[r2SCAN+rVV10] SnCuO2 in #8, 2D sheet, 1 layer: Fermi-level density of states = 0.266 states/eV per atom